Crystal & Symmetry & System & Method & Remark & Result \\
\hline
Br$_4$Cl$_2$MnTl$_2$ & I4/mmm, #139 & (101) facet, 11.4 Å thick layer & DFT (PBEsol) & - & largest spin moment on one atom 2.789 μB \\
AgPd$_2$Y$_4$ & R$\bar{3}$m, #166 & (10$\bar{1}$1) facet, 4.2 Å thick layer & HSE06 hybrid DFT & - & density of states within about 0.2 eV of the Fermi level 0.747 states/eV per atom \\
AuPt$_3$ & C2/m, #12 & Au-site Ag, 1 of 9 replaced & DFT (PBEsol) & - & density of states within about 0.4 eV of the Fermi level 1.152 states/eV per atom \\
GeHfN$_2$O & Cm, #8 & N-site Si (next to 2 Ge and 1 Hf), 1 of 14 replaced & r2SCAN+rVV10 & - & net spin moment of the cell 1 μB; largest spin moment on one atom 0.349 μB \\
AgAuNa$_2$Te$_2$ & P$\bar{6}$m2, #187 & (11$\bar{2}$0) facet, 9.3 Å thick layer & DFT (PBEsol) & - & ionization energy 5.22 eV \\
Rh2O3(II)-type aluminium oxide & - & Al-site Pb, 1 of 16 replaced & HSE06 hybrid DFT & doubtful: it includes the strain energy of another functional's geometry & substitution energy 8.76 eV \\
Ba$_2$Mg$_3$Si$_4$ & P$\bar{1}$, #2 & Si-site As (site 2 of 4), 1 of 16 replaced & rMS-RPBEl & - & density of states within about 0.4 eV of the Fermi level 0.246 states/eV per atom \\
six-layer hexagonal barium ruthenium trioxide & - & Ru-site Au (site 2 of 2), 1 of 6 replaced & DFT (PBEsol) & - & substitution energy 3.05 eV \\
ZnS & P3m1 & Ir substituting for Zn (site 1 of 8), 3.12% Ir & r2SCAN meta-GGA & doubtful: the moment doesn't fit the electron count, so bands are partly filled on this k-mesh & net spin moment of the cell 1.222 μB; largest spin moment on one atom 0.636 μB \\
Au$_6$Ba$_3$CdMg$_3$Zn$_2$ & C2, #5 & - & SG4 & doubtful: it includes the strain energy of another functional's geometry & energy of mixing from BaMgAu2Zn and BaMgAu2Cd in the C2 structure 4.609 meV/atom \\
MgO$_3$V & Cmcm, #63 & vanadium-site Nb, 1 of 8 replaced & r2SCAN meta-GGA & - & lattice constant a 5.267 Å; lattice constant b 10.16 Å; lattice constant c 5.254 Å; mean distance from the doped site to its nearest neighbour 1.774 Å; change in volume per atom 1.427 % \\
Ni5Al2Ge & C2/m & - & HSE06 hybrid DFT & - & density of states within about 0.4 eV of the Fermi level 0.336 states/eV per atom \\